According to r2SCAN meta-GGA, Ti₃Rh₅ (space group Pbam) has a reflection dip wavelength λ_dip of 560 nm and a R at the reflectance dip of 56 %.

According to r2SCAN meta-GGA, Sc2MgZnGa2 (space group P-6m2) has a reflection dip wavelength λ_dip of 470 nm and a R at the reflectance dip of 39 %.

At the r2SCAN meta-GGA level, HfNbSnC (space group P6₃mc) shows a reflection dip wavelength λ_dip of 400 nm and a R at the reflectance dip of 44 %.

At the r2SCAN meta-GGA level, La₈CoNiRh₂ (space group Cmmm) shows a reflection dip wavelength λ_dip of 450 nm and a R at the reflectance dip of 43 %.

According to r2SCAN meta-GGA, Sr₃Au₂P₄ (space group C2/m) has a reflection dip wavelength λ_dip of 400 nm and a R at the reflectance dip of 34 %.

At the r2SCAN meta-GGA level, LaPdAgAu (space group R3m) shows a reflection dip wavelength λ_dip of 500 nm and a R at the reflectance dip of 44 %.

At the r2SCAN meta-GGA level, Fe₂GeSi (space group P4/mmm) shows a reflection dip wavelength λ_dip of 510 nm and a R at the reflectance dip of 47 %.

According to r2SCAN meta-GGA, La₂Pd₃AuGe₄ (space group P4̄m2) has a reflection dip wavelength λ_dip of 390 nm and a R at the reflectance dip of 35 %.